Calculated properties

compound, space group, case, theory, surface energy σ [J m-2]
ScSnTe(001) surface, #129, film 8.8 angstroms in thickness, r2SCAN, 0.39